Calculated properties

Crystal; Symmetry; Case; Functional; Remark; Result
alpha-Al2O3; R-3c; Ga on Al's site next to La on Al's site, in its lowest form at each charge; DD-r2SCAN; "its two charges lie on unlike sites or axes; not checked against measurements"; "transition level ε(2−/0) measured from the VBM 8.80 eV; ∂(ε(0/-2) − E_VBM)/∂P 34 meV/GPa; pressure coefficient of the depth of the (0/-2) charge transition level below the conduction band edge 16 meV/GPa"
m-HfO₂; -; vacant O site neighboring Y substituting for Hf (VO–YHf), O site, CN = 3 (Hf), d_avg = 2.08 Å, M = 0 μB (q = +1), 1 μB (q = 0), metastable at q = 0; r²SCAN; this method missed its lab check; "transition level ε(0/+) measured from the VBM 3.11 eV; transition level ε(0/+) measured down from the CBM 1.48 eV"
hexagonal La2O3; P-3m1; C on O's site, net spin 2 μB at charge +2 and 1 μB at charge +1; DD-r2SCAN; one charge is never the lowest (negative U); "transition level ε(+/2+) measured from the VBM 3.51 eV; transition level ε(+/2+) measured down from the CBM 2.52 eV"
2H-AlN; -; P substituting for Al (PAl), spin-polarized, total moment 0 μB at charge state +2 and 1 μB at charge state +1; DD-r2SCAN; one charge is never the lowest (negative U); "transition level ε(+/2+) measured from the VBM 5.25 eV; transition level ε(+/2+) measured down from the CBM 1.40 eV"
BN; F-43m; C on N's site, net spin 1 μB at charge 0 and 0 μB at charge -1; HSE06; -; "transition level ε(−/0) measured from the VBM 1.00 eV; transition level ε(−/0) measured down from the CBM 4.79 eV"
HfZrO4; P-1; Li on Hf's site, an ordered alloy; HSE06; "a charge may not be stable; the host's gap may be too narrow"; "transition level ε(0/+) measured from the VBM 1.55 eV; transition level ε(0/+) measured down from the CBM 3.90 eV; transition level ε(−/0) measured from the VBM 1.60 eV; transition level ε(−/0) measured down from the CBM 3.85 eV"
Al₈SbAs₇; #216; Cl substituting for As (ClAs), ordered alloy, 24g Wyckoff site, 4-fold Al coordination, average bond length 2.47 Å; HSE06; -; "transition level ε(0/2+) measured from the VBM 0.92 eV; transition level ε(0/2+) measured down from the CBM 0.75 eV"
C; Fd-3m; Ir on C's site, net spin 1 μB at charge 0 and 0 μB at charge -1; HISS; this method missed its lab check; "transition level ε(−/0) measured from the VBM 4.74 eV; transition level ε(−/0) measured down from the CBM 1.28 eV"
Mn_Mo–H_ad complex in free-standing monolayer 2H-MoSe₂; -; -; rev-vdW-DF2; "the same atoms are lower as another defect; its spin or shape changed in this method; such values missed their lab check"; "transition level ε(0/+) measured from the VBM 0.36 eV; transition level ε(0/+) measured down from the CBM 1.14 eV; CTL (+1/0) w.r.t. vacuum -5.18 eV"
m-ZrO₂; -; Se substituting for O (SeO), O site with Zr coordination number 3 and average bond distance 2.09 Å, supercell moment 1 μB for charge +1, 0 μB for charge 0; HISS; "it has rearranged away from the named sites; one charge is never the lowest (negative U); this method missed its lab check"; "transition level ε(0/+) measured from the VBM 2.50 eV; transition level ε(0/+) measured down from the CBM 3.64 eV"
zincblende CdTe; -; Sb substituting for Cd (SbCd), spin-polarized, total moment 1 μB at charge state +2 and 0 μB at charge state +1; r²SCAN; "one charge would lose its carrier to a band; this method missed its lab check"; "transition level ε(+/2+) measured from the VBM -0.15 eV; transition level ε(+/2+) measured down from the CBM 1.33 eV"
wurtzite ZnO; P63mc; C on O's site, net spin 1 μB at charge +3 and 0 μB at charge +2, in a metastable form at charge +3; r²SCAN; "one charge is never the lowest (negative U); this method missed its lab check"; "transition level ε(2+/3+) measured from the VBM 0.08 eV; transition level ε(2+/3+) measured down from the CBM 1.18 eV"
α-quartz GeO₂; #152; interstitial Pd atom (Pdᵢ); G0W0@r2SCAN + r2SCAN relaxation energies; "a lower state may be missing; less sure for a partly filled d or f shell; a charge may not be stable; the host's gap may be too narrow; not converged with the cell's size; not checked against measurements"; transition level ε(2−/−) measured from the VBM 6.03 eV
Y₃Al₅O₁₂ garnet; -; Au substituting for Al (AuAl), Wyckoff position 24d, coordinated by 4 O at an average distance of 1.77 Å; HSE06; "spin-orbit coupling matters here, and is left out; less sure for a partly filled d or f shell; the host's gap may be too narrow"; "transition level ε(0/+) measured from the VBM 1.45 eV; transition level ε(0/+) measured down from the CBM 4.84 eV; transition level ε(−/0) measured from the VBM 2.94 eV; transition level ε(−/0) measured down from the CBM 3.35 eV; transition level ε(2−/−) measured from the VBM 3.50 eV; transition level ε(2−/−) measured down from the CBM 2.79 eV"
interstitial Co in amorphous SnO₂; -; mean of per-cell minimum-energy sites; r²SCAN; "not checked against measurements; a learned potential made the glass"; transition level ε(2+/3+) measured from the VBM 0.51 eV
interstitial Ni in amorphous HfAl₂O₅; -; mean of per-cell minimum-energy sites; DD-PBE0 on r2SCAN geometries; "not checked against measurements; a learned potential made the glass"; "transition level ε(2+/3+) measured from the VBM 1.16 eV; transition level ε(+/2+) measured from the VBM 4.23 eV; transition level ε(−/+) measured from the VBM 5.20 eV"
S-substitutional Ti in freestanding ML 1T-HfS₂; -; -; rev-vdW-DF2; "the same atoms are lower as another defect; its spin or shape changed in this method; such values missed their lab check"; "transition level ε(−/0) measured from the VBM 1.31 eV; transition level ε(−/0) measured down from the CBM -0.09 eV; CTL (0/-1) w.r.t. vacuum -5.21 eV"
bixbyite In2O3; Ia-3; Au on In's site, on the In site with 6 O neighbours at a mean 2.18 Å, net spin 0 μB at charge +2 and 1 μB at charge +1; HSE06; one charge is never the lowest (negative U); "transition level ε(+/2+) measured from the VBM 1.44 eV; transition level ε(+/2+) measured down from the CBM 1.17 eV"
B-Nb₂O₅; #15; Ag substituting for Nb (AgNb); HSE06; "less sure for a partly filled d or f shell; an unsure finite-size correction; the host's gap is unsure"; "transition level ε(5+/6+) measured from the VBM 0.92 eV; transition level ε(5+/6+) measured down from the CBM 3.16 eV"
beta-Si3N4; P63/m; Ti on Si's site next to interstitial H, net spin 0 μB at charge -1 and 1 μB at charge -2; r²SCAN; this method missed its lab check; "transition level ε(2−/−) measured from the VBM 4.15 eV; transition level ε(2−/−) measured down from the CBM 0.83 eV"
InAl₃P₄; #215; interstitial Ti atom (Tiᵢ), alloy with an ordered atomic arrangement; DD-RSH-CAM; "a lower state may be missing; less sure for a partly filled d or f shell; this method missed its lab check"; "transition level ε(2+/3+) measured from the VBM 0.38 eV; transition level ε(2+/3+) measured down from the CBM 2.17 eV; transition level ε(+/2+) measured from the VBM 1.20 eV; transition level ε(+/2+) measured down from the CBM 1.35 eV"
zircon-type HfSiO₄; -; Ge substituting for Hf (GeHf), spin-polarized, total moment 1 μB at charge state -1 and 0 μB at charge state -2; HSE06; one charge is never the lowest (negative U); "transition level ε(2−/−) measured from the VBM 3.86 eV; transition level ε(2−/−) measured down from the CBM 3.38 eV"
β-Ga2O3; C2/m; S on O's site next to a vacancy of Ga, on the Ga site with 4 O neighbours at a mean 1.84 Å and the O site with 3 Ga neighbours at a mean 1.91 Å, net spin 0 μB at charge -1 and 1 μB at charge -2, in a metastable form at charge -1; r²SCAN; "the same atoms are lower as another defect; one charge is never the lowest (negative U); this method missed its lab check"; "transition level ε(2−/−) measured from the VBM 1.61 eV; transition level ε(2−/−) measured down from the CBM 1.41 eV"
wurtzite GaN; #186; vacant N site neighboring Mn substituting for Ga (VN–MnGa), M_tot = 4 μ_B at q = +1, M_tot = 5 μ_B at q = 0, metastable state at q = +1; r²SCAN; this method missed its lab check; "transition level ε(0/+) measured from the VBM 0.61 eV; transition level ε(0/+) measured down from the CBM 1.75 eV"